r²SCAN gives orthorhombic DyO6SbTi (#33) a shear modulus G of 101 GPa and an E-modulus of 258 GPa.